Computed values

Calculations on Cr3C2 (space group P4/mbm) (in the Cr3B2 lattice) with PBEsol yield a density of states within about 0.2 eV of the Fermi energy of 0.976 states/eV per atom. Calculations on MoFeIrGe (space group R3m) with optB88-vdW yield a density of states within about 0.4 eV of the Fermi energy of 0.950 states/eV per atom and a maximum local spin moment of 2.470 Bohr magnetons.